Crystal & Space group & System & Functional & Result \\
\hline
barium gold lead oxide (BaAu$_2$PbO$_4$) & #12 & +1.5% biaxial strain in the (001) plane & DFT (PBE) & strain-induced change in total energy 2.777 meV per atom; mean in-plane stress (negative in compression) 1.381 GPa \\
Zn2GeSiN4 & P21 & -0.5% biaxial strain in the (001) plane & PET-MAD-S 1.6 (machine-learned potential) & strain-induced change in total energy 0.644 meV per atom; mean in-plane stress (negative in compression) -1.912 GPa \\
B1 InN & - & -1.6% uniaxial strain along [001] & GFN1-xTB (tight binding) & strain-induced change in total energy 3.077 meV per atom; tension-positive uniaxial stress -4.678 GPa \\
rock-salt ZrN & - & +3% uniaxial strain along [001], other dimensions held & PET-MAD-S 1.6 (machine-learned potential) & strain-induced change in total energy 14.26 meV per atom; tension-positive uniaxial stress 11.96 GPa \\